Computed values

According to DFT-PBEsol, neutral interstitial nitrogen in YGaAl<sub>4</sub>N<sub>6</sub> (Cm) (36-site supercell) has a total spin magnetic moment of the cell of 1 μB and a largest atomic spin magnetic moment of 0.358 μB.
At the PBE+D3(BJ) level, a sheet of HfSSe (P3m1) (2 layers) shows an electron affinity (EA) of 5.08 eV.
At the DFT-r2SCAN level, a neutral silicon vacancy (next to 1 Mo, 5 Si and 4 W) in ordered W<sub>0.6</sub>Mo<sub>0.4</sub>Si<sub>2</sub> (C2/m) (30-site supercell) shows a D(E) averaged from about 0.4 eV below to about 0.4 eV above E<sub>F</sub> of 0.323 states/eV per atom.
According to DFT-PBEsol, the (110) surface of VRuSi (F-43m) (8.0 Å film) has an average nearest-neighbor distance ⟨d<sub>NN</sub>⟩ of 2.380 angstrom, a vertical distance between the film's topmost and bottommost nuclei of 5.992 angstrom and a shortest interatomic distance of 2.329 angstrom.
At the PBE0@PBE level, the (11-20) face of GeSi<sub>5</sub> (P3m1) (7.8 Å thick hydrogen-passivated film) shows a calculated energy gap of 2.51 eV.
According to DFT-PBEsol, the (11-20) face of ordered Cd<sub>0.5</sub>Hg<sub>0.5</sub>Se<sub>0.25</sub>Te<sub>0.75</sub> (P3m1) (6.8 Å thick film) has a valence band maximum below the vacuum level of 5.39 eV.
At the PET-OMat-S+D3(BJ) (machine-learned potential) level, a sheet of WMo2S3Se3 (Cm) (1 layer) shows a cleavage energy of 0.52 J/m2.
At the PBEsol+D3 level, SnSSe (C2/m) (remark: doubtful) shows a hole effective mass (harmonic mean over directions) of 1.034 mₑ.
According to DFT-PBEsol, Nb<sub>2</sub>WVO<sub>8</sub> (Cmm2) (remark: not the ground state) has an enthalpy of formation of -2.43 eV/atom.
According to RPBE, Hf2SSe2Te (P3m1) (remark: doubtful: it includes the strain energy of another functional's geometry) has an enthalpy of formation of -1.20 eV/atom.
According to DFT-PBE, a neutral copper vacancy in Cu<sub>2</sub>CdSnO<sub>4</sub> (P312) (relative to the pure elements, supercell of 24 atoms) (remark: doubtful: it includes the strain energy of another functional's geometry) has a ΔE<sub>f</sub> of 0.95 eV.
At the DFT-PBE level, neutral antisite bismuth on the iron sublattice in rhombohedral BFO (R3c) (relative to the pure elements, supercell of 30 atoms) shows a ΔE<sub>f</sub> of 2.06 eV.